Sr$_{2}$GdIrO$_{6}$ [C2/m, no. 12] | r2SCAN | largest atomic magnetic moment 6.81 μB | magnetisation μ$_{0M}$ 0.42 T | ferromagnetic stabilization energy relative to the lowest competing magnetic order -39 meV per magnetic atom
Sc5Sn4 [Cmce] | r2SCAN | room-temperature resistivity 43.2 μΩ cm